| compound | space group | case | functional | remark | result | experiment |
|---|---|---|---|---|---|---|
| Mg2Ir2Al | No. 71 | - | DFT (r2SCAN) | - | D(E) averaged from about 0.2 eV below to about 0.2 eV above EF 0.374 states/eV per atom; intraband plasma frequency ωp (isotropic average) 4.435 eV; ⟨ρλ⟩ (orientational average) 16.96 10⁻¹⁶ Ω m² | - |
| LuCoIrGe2 | No. 119 | -1.5% biaxial strain parallel to (001) | PET-OMat-S (machine-learned potential) | - | strain energy 5.763 meV atom⁻¹; ⟨σ∥⟩ (tension positive) -3.814 GPa | - |
| Cr2S3Se | No. 156 | pressure: 8 GPa | r2SCAN+D3(BJ) | without LO-TO splitting | highest-frequency Γ mode without LO–TO splitting 531 cm⁻¹ | - |
| Ta2Ni4Al3Ga3 | No. 139 | - | DFT-PBEsol | - | C33 191.1 GPa; C44 117.3 GPa; ν_VRH 0.327; longitudinal sound velocity vl (polycrystalline) 5.344 km s⁻¹; isotropic aggregate VS 2.712 km s⁻¹; elastic Debye temperature θD 383.1 K | - |
| CsHO | Cmc21 | on the lattice of RbHO | SOGGA11-X | - | calculated min. direct gap 7.338 eV | - |
| Ba2IrCu | R3m | at 1 GPa | PET-OMAD-S (machine-learned potential) | - | softest optical mode frequency at q = 0 (negative if unstable) 73.68 cm⁻¹ | - |
| BaHN | Pnma | - | PET-MAD-S 1.6 (machine-learned potential) | - | ΔEf -0.75 eV atom⁻¹ | BaHN (Fm-3m): formation enthalpy -225 kJ/mol (298 K) |
| ZrCuAl2 | No. 123 | - | SCAN+rVV10 | - | ΔEf -0.47 eV atom⁻¹ | - |
| CaLa2GeO | No. 123 | - | HSEsol+SOC | - | D(E) averaged from about 0.2 eV below to about 0.2 eV above EF 0.674 states/eV per atom | - |
| Co2Pt8ZnCd | No. 139 | pressure: 10 GPa | DFT-PBEsol | without LO-TO splitting | highest-frequency Γ mode without LO–TO splitting 272 cm⁻¹ | - |
| MgNaN | No. 40 | - | PET-MAD-S 1.6 (machine-learned potential) | without LO-TO splitting | highest-frequency Γ mode without LO–TO splitting 634 cm⁻¹ | - |
| Mg3Zn2Se5 | I-4m2 | +3% uniaxial strain along [110], other dimensions held | TM | - | calculated energy band gap 2.09 eV | - |
| Na2LiTlI4 | No. 65 | - | DFT (r2SCAN) | - | highest Gamma-point phonon wavenumber of the calculated cell 188.2 cm⁻¹ | - |
| Mg3Sc4Al | P4/mmm | - | optB86b-vdW | - | ΔEf -0.15 eV atom⁻¹ | - |
| MgCa2S3 | No. 71 | - | MACE-MPA-0 (machine-learned potential) | - | cell volume per atom 21.5 Å³ per atom | - |
| Sc3BiSeTe5 | No. 8 | - | rVV10 | - | ΔEf -0.97 eV atom⁻¹ | - |
| CrRh4 | No. 87 | -0.5% strain applied along the [100] axis | DFT (r2SCAN) | - | softest optical mode frequency at q = 0 (negative if unstable) 163.5 cm⁻¹ | - |
| Mo5WH6 | No. 189 | - | r2SCAN-L | - | ΔEf 0.02 eV atom⁻¹ | - |
| CuGaC4P3N | R3m | - | hybrid DFT (HSE06) | doubtful: it includes the strain energy of another functional's geometry | mixing enthalpy with respect to P-43m CuGaC4N4 and P-43m CuGaC4P4 -27.74 meV atom⁻¹ | - |
| AsB3O6 | No. 5 | - | DFT-PBEsol | - | total (electronic + ionic) dielectric constant 9.4 | - |
| Ga3AlSb4 | Pm | - | LAK | - | calculated energy band gap 0.66 eV | - |
| Pd7Co | No. 225 | - | MACE-MPA-0 (machine-learned potential) | - | longitudinal sound velocity vl (polycrystalline) 4.562 km s⁻¹; isotropic aggregate VS 2.305 km s⁻¹; elastic Debye temperature θD 311.6 K | - |
| Hf3VP4 | No. 156 | - | PET-OMat-S (machine-learned potential) | without LO-TO splitting | highest-frequency Γ mode without LO–TO splitting 387 cm⁻¹ | - |
| V2Se3Te | P-6m2 | - | rVV10 | without LO-TO splitting | highest-frequency Γ mode without LO–TO splitting 310 cm⁻¹ | - |